Calculated properties

Within DD-PBE0 on HSE06 geometries, N on O's site in bixbyite In2O3 in Ia-3 (charge +2, spin 1/2, about C1 symmetry) is found to have a combined contribution of all indium atoms to the net spin magnetisation of 0.01 electrons, a combined contribution of all nitrogen atoms to the net spin magnetisation of 0.64 electrons and a combined contribution of all oxygen atoms to the net spin magnetisation of 0.35 electrons.